1. a free-standing (112) film of 8 cation layers cut from tetragonal (P42/nmc) HfO2, indexed on a 3.6 × 3.6 × 5.2 Å cell, with 3 HCl taken up on each face per 36 Å² cell: LDA on r2SCAN+rVV10 geometries (remark: not checked against measurements; the bare film is only metastable; it may have no barrier to the lower form; only metastable) ΔE_ads per HCl vs. the bare slab (exothermic if negative) -1.921 eV
2. a free-standing (101) film of 8 cation layers cut from polar orthorhombic (Pca21) ZrO2, polar axis c, with 1 × (3 O replaced by 2 N) on each face per 37 Å² cell, faces named by its polarization as cut: one-shot HSE06 on r2SCAN+rVV10 orbitals and geometries (remark: not checked against measurements; the film left that phase as it relaxed, and what it became depends on the search; the bare film is only metastable) reaction energy per 3 O replaced by 2 N in the bare film, consuming NH3 and releasing H2O (negative if favorable) 3.459 eV
3. T-phase (P42/nmc) Hf0.5Zr0.5O2 (100) film with 8 layers of metal ions and vacuum on both sides, indexed with a = 3.6 Å, b = 3.6 Å, c = 5.2 Å, Hf and Zr on alternating planes, each surface with 1 × (2 Cl in place of one O) per 37 Å²: LDA on r2SCAN+rVV10 geometries (remark: not checked against measurements; the bare film is only metastable) reaction energy relative to the bare film per O replaced by 2 Cl, consuming HCl and releasing H2O (negative if favorable) -2.920 eV